{"compound": "In3Zn8La3", "space_group": "C2/m", "system": "cadmium dopant on an indium site (8-fold site), on 1 of 6 sublattice sites", "method": "PBEsol", "substitution energy E_sub [eV]": 0.16}